We ran r2SCAN on BaSm2MgO5 in P4/mbm and found that its formation energy from the elements is -3.25 eV per atom.
We ran r2SCAN on rock-salt EuS in Fm3̄m and found that its formation energy from the elements is -2.46 eV per atom. In experiments on it, the formation enthalpy is -443.5 kJ/mol (rock-salt, 298 K).
We ran PBE on cubic CaAc₃ in Pm3̄m and found that its formation energy from the elements is 0.01 eV per atom.
When CsIr2Sn2 in I4/mmm is calculated with r2SCAN, the formation energy from the elements is -0.14 eV per atom.
When Ni31Ge6Si6 in P321 is calculated with r2SCAN, the formation energy from the elements is -0.34 eV per atom.
When monoclinic Lu₂Rh₃Ge₅ in C2/c (no spin) is calculated with r2SCAN, the formation energy from the elements is -0.74 eV per atom.
When rock-salt ZrC in Fm3̄m is calculated with r2SCAN+rVV10, the formation energy from the elements is -1.03 eV per atom. In the lab, ZrC (Fm-3m) shows a formation enthalpy of -47.8 kcal/mol.
We ran r2SCAN+rVV10 on tetragonal LuRu₂Ge₂ in I4/mmm and found that its formation energy from the elements is -0.64 eV per atom.
When tetragonal ZrV₂Ga₄ in I4/mmm is calculated with r2SCAN, the formation energy from the elements is -0.50 eV per atom.
When hexagonal ThPt₆B₂ in P6̄m2 is calculated with r2SCAN, the formation energy from the elements is -0.69 eV per atom.
When rhombohedral Pb₆BeI₁₄ in R3 (no spin) is calculated with rev-vdW-DF2, the formation energy from the elements is -0.58 eV per atom.
We ran HSE06+D3 on triclinic TaS₂Br₂ in P1̄ and found that its formation energy from the elements is -0.92 eV per atom.
When tetragonal NbRh in P4/mmm is calculated with r2SCAN, the formation energy from the elements is -0.45 eV per atom.
We ran r2SCAN on rhombohedral ordered Sr₀.₅Ca₀.₅O in R3̄m and found that its formation energy from the elements is -3.07 eV per atom.
We ran r2SCAN on monoclinic ScRh₂Te₄ in C2/m and found that its formation energy from the elements is -0.73 eV per atom.
We ran r2SCAN on Na8AuSc7O16 in C2/m and found that its formation energy from the elements is -2.78 eV per atom.
We ran r2SCAN+rVV10 on cubic TiAuSn in F4̄3m and found that its formation energy from the elements is -0.27 eV per atom.
We ran r2SCAN on hexagonal Y₃PdAg₂In₃ in P6̄2m and found that its formation energy from the elements is -0.64 eV per atom.
When orthorhombic LaPd in Pnma is calculated with r2SCAN, the formation energy from the elements is -0.84 eV per atom. When LaPd (Cmcm) is measured, the formation enthalpy is -150 kJ/mol, or -0.79 eV/atom (298 K, high temperature calorimetry).
When tetragonal Ra₂LaTaO₆ in I4/m is calculated with r2SCAN, the formation energy from the elements is -3.32 eV per atom.
When orthorhombic TbMgNi in Cmcm is calculated with r2SCAN, the formation energy from the elements is -0.31 eV per atom.
When LaBiO2Te in I4mm is calculated with r2SCAN+D4, the formation energy from the elements is -2.15 eV per atom.
When rhombohedral Ba₂BiInO₆ in R3̄ is calculated with HSE06, the formation energy from the elements is -1.92 eV per atom.
We ran r2SCAN on orthorhombic TbNi₂B₆ in Cmmm and found that its formation energy from the elements is -0.45 eV per atom.
When tetragonal LaZrSi in P4/nmm is calculated with r2SCAN, the formation energy from the elements is -0.65 eV per atom.
We ran r2SCAN on cubic La₂Mg₃Al in P4₃32 and found that its formation energy from the elements is -0.25 eV per atom.
When tetragonal ZrIr₅AuAl₃ in P4/mmm is calculated with r2SCAN, the formation energy from the elements is -0.87 eV per atom.
We ran r2SCAN on LaHSe in P63/mmc and found that its formation energy from the elements is -1.76 eV per atom.
When MgWN2 in P63/mmc is calculated with r2SCAN, the formation energy from the elements is -1.07 eV per atom.
When monoclinic SrCeCu₂O₄ in C2/c is calculated with r2SCAN, the formation energy from the elements is -2.33 eV per atom.
When tetragonal YFeCoSi₂ in I4̄m2 is calculated with r2SCAN, the formation energy from the elements is -0.65 eV per atom.
When chalcopyrite AgGaTe₂ is calculated with r2SCAN+rVV10, the formation energy from the elements is -0.30 eV per atom. Experimentally, AgGaTe2 (I-42d) has a formation enthalpy of -119.6 kJ/mol (298 K, EMF).